Calculated properties

Within transition-state theory on HSE06-D3(BJ)//r2SCAN+rVV10, the reaction C4H12NOSi* + H2 → C4H13NOSi + H* at a full inhibitor layer of bis(dimethylamino)dimethylsilane (bound by SiMe2(NMe2)2 + H* → SiC4H12N* + C2H7N; 1.4 per nm²) on Cu2O(100) with 5.6 bridging OH per nm² (a model of copper's native oxide) (1.43 nm² cell, gas at 10 Pa) (remark: r2SCAN+rVV10 missed its lab check on layers' densities and losses) is found to have a Arrhenius activation energy of the reaction from the adsorbed state (250 °C) of 0.93 eV, a log10 of the rate constant of the reaction from the adsorbed state in s⁻¹ (250 °C) of 1.9, a log10 of the reverse rate constant in s⁻¹ (250 °C) of 12.1 and a log10 of the reaction probability per collision (250 °C) of -11.9.
The reaction MoO2Br2 → MoO2Br* + Br* at a full inhibitor layer of acetic acid (bound by AcOH → C2H3O* + O* + ½ H2; 3.9 per nm²), less one molecule per cell, on bare Mo(110) surface (1.54 nm² supercell, gas pressure 10 Pa) was studied in transition-state theory on r2SCAN+rVV10 (remark: not checked against measurements; an unconfirmed saddle; with estimated vibrations), where its Arrhenius activation energy of the reaction from the adsorbed state (400 °C) equals 0.65 eV, its log10 of the prefactor of the reaction from the adsorbed state in s⁻¹ (400 °C) equals 13.2, its log10 of the rate constant of the reaction from the adsorbed state in s⁻¹ (400 °C) equals 8.4, its log10 of the reverse rate constant in s⁻¹ (400 °C) equals 7.2 and its log10 of the forward rate per site in s⁻¹, ignoring the reverse reaction (400 °C) equals 4.1.
The reaction Ru(dmbd)(CO)3 → Ru(dmbd)(CO)2* + CO* (Ru(dmbd)(CO)3 = tricarbonyl(2,3-dimethylbutadiene)ruthenium) at a full inhibitor layer of pyridine (bound by pyridine → C5H4N* + ½ H2; 4.7 per nm²), less one molecule per cell, on bare Cu(111) surface (1.48 nm² supercell, gas pressure 10 Pa) was studied in transition-state theory on optB88-vdW//r2SCAN+rVV10 (remark: not checked against measurements; an unconfirmed saddle; with estimated vibrations), where its Arrhenius activation energy of the reaction from the adsorbed state (250 °C) equals 2.08 eV, its log10 of the rate constant of the reaction from the adsorbed state in s⁻¹ (250 °C) equals -9.0, its log10 of the reverse rate constant in s⁻¹ (250 °C) equals 0.5 and its log10 of the forward rate per site in s⁻¹, ignoring the reverse reaction (250 °C) equals -14.0.
Within transition-state theory on rev-vdW-DF2//r2SCAN+rVV10, the reaction [C4H9O3P]H* + Ru(EtCp)2 → [C4H9O3P]Ru(EtCp)* + EtCpH (Ru(EtCp)2 = bis(ethylcyclopentadienyl)ruthenium) at a full inhibitor layer of butylphosphonic acid (bound by BuPO3H2 + OH* → PC4H10O3* + H2O; 4.7 per nm²) on OH-terminated amorphous Ta2O5 (4.7 OH nm⁻²) (1.27 nm² supercell, gas pressure 10 Pa) (remark: not checked against measurements; from a constrained structure, not a true saddle; one patch of a glass that a learned potential made; the slab has a lower form; with estimated vibrations) is found to have a Arrhenius activation energy of the reaction from the adsorbed state (250 °C) of 6.08 eV, a log10 of the rate constant of the reaction from the adsorbed state in s⁻¹ (250 °C) of -46.5 and a log10 of the reaction probability per collision (250 °C) of -59.9.
Within transition-state theory on rev-vdW-DF2//r2SCAN+rVV10, the reaction [C4H9S]* + Ru(dmbd)(CO)3 → [C4H9S]Ru(dmbd)(CO)2* + CO (Ru(dmbd)(CO)3 = tricarbonyl(2,3-dimethylbutadiene)ruthenium) at a full inhibitor layer of butanethiol (bound by BuSH → C4H9S* + ½ H2; 5.6 per nm²), less one molecule per cell, on clean (100)-oriented TiN surface (1.78 nm² supercell, gas pressure 10 Pa) (remark: not checked against measurements; from a constrained structure, not a true saddle; its electronic state is in doubt; the reference layer relaxed to a lower form; with estimated vibrations) is found to have a Arrhenius activation energy of the reaction from the adsorbed state (250 °C) of 2.93 eV and a log10 of the rate constant of the reaction from the adsorbed state in s⁻¹ (250 °C) of -17.1.
Within transition-state theory on HSE06-D3(BJ)//r2SCAN+rVV10, the reaction O-H* + ZnEt2 → O-ZnEt* + C2H6 (ZnEt2 = diethylzinc) at a full inhibitor layer of (dimethylamino)trimethylsilane (bound by SiMe3(NMe2) + H* → SiC3H9* + C2H7N; 2.8 per nm²) on amorphous SiO2 with 4.1 OH per nm² (1.45 nm² cell, gas at 10 Pa) (remark: not checked against measurements; one patch of a glass that a learned potential made; the slab has a lower form; with estimated vibrations) is found to have a Arrhenius activation energy of the reaction from the adsorbed state (250 °C) of 1.05 eV, a log10 of the rate constant of the reaction from the adsorbed state in s⁻¹ (250 °C) of 1.2, a log10 of the reverse rate constant in s⁻¹ (250 °C) of -5.3 and a log10 of the reaction probability per collision (250 °C) of -11.2.
Within transition-state theory on r2SCAN+rVV10, the reaction MoOCl4 → MoOCl3* + Cl* at a full inhibitor layer of acetic acid (bound by AcOH → C2H3O2* + ½ H2; 7.4 per nm²), less one molecule per cell, on bare W(110) (1.48 nm² cell, gas at 10 Pa) (remark: not checked against measurements; each molecule is taken to wait as the bound ion; the adsorbed precursor is ionized, so this holds only at about one per cell; the inhibitors move aside, over an unknown barrier; the top may be a constrained point on the way into the layer; with estimated vibrations) is found to have a Arrhenius activation energy of the reaction from the adsorbed state (400 °C) of 1.49 eV, a log10 of the prefactor of the reaction from the adsorbed state in s⁻¹ (400 °C) of 11.8, a log10 of the rate constant of the reaction from the adsorbed state in s⁻¹ (400 °C) of 0.7 and a log10 of the forward rate per site in s⁻¹, ignoring the reverse reaction (400 °C) of 0.7.
Within transition-state theory on r2SCAN+rVV10, the reaction W(CO)6 → W(CO)5* + CO at a full inhibitor layer of (dimethylamino)trimethylsilane (bound by SiMe3(NMe2) + H* → SiC3H9* + C2H7N; 2.7 per nm²) on OH-terminated amorphous Al2O3 (7.2 OH nm⁻²) (1.11 nm² supercell, gas pressure 10 Pa) (remark: not checked against measurements; one patch of a glass that a learned potential made; the slab has a lower form; with estimated vibrations) is found to have a Arrhenius activation energy of the reaction from the adsorbed state (250 °C) of 2.86 eV, a log10 of the prefactor of the reaction from the adsorbed state in s⁻¹ (250 °C) of 12.1, a log10 of the rate constant of the reaction from the adsorbed state in s⁻¹ (250 °C) of -15.4, a log10 of the reverse rate constant in s⁻¹ (250 °C) of 9.9 and a log10 of the reaction probability per collision (250 °C) of -27.0.